Computed values

[ωB97M-V/SMD//B3LYP-D4 with no outer waters] [Ta(C4H5NO4)(OH)3] in aqueous solution, distorted octahedral, singlet, ligand bound by 1 amine N and 2 carboxyl O; ligand, in any protonation state: iminodiacetate: min. WBI, Ta–O(ligand carboxyl) = 0.52, largest Wiberg bond index between Ta and a carboxyl O of the ligand = 0.55, Wiberg bond index (WBI) for Ta–N(amine) = 0.35, lowest Ta–OH Wiberg bond index = 0.95, maximum tantalum–hydroxide bond order (Wiberg) = 1.02
[ωB97M-V/SMD//B3LYP-D4 with no outer waters] [Ta(C2H3O2)2(OH)3] in aqueous solution, distorted pentagonal bipyramidal, singlet, ligand bound by 4 carboxyl O; ligand, in any protonation state: acetate: min. WBI, Ta–O(ligand carboxyl) = 0.36, largest Wiberg bond index between Ta and a carboxyl O of the ligand = 0.43, lowest Ta–OH Wiberg bond index = 0.92, maximum tantalum–hydroxide bond order (Wiberg) = 0.94
[ωB97M-V/SMD//B3LYP-D4 with no outer waters] [Ta(C4H2O4)(OH)3(H2O)] in aqueous solution, octahedral, singlet, ligand bound by 2 carboxyl O; ligand, in any protonation state: maleate: min. WBI, Ta–O(ligand carboxyl) = 0.57, largest Wiberg bond index between Ta and a carboxyl O of the ligand = 0.61, lowest Ta–OH Wiberg bond index = 0.96, maximum tantalum–hydroxide bond order (Wiberg) = 0.99, Ta–OH₂ bond order (Wiberg) = 0.29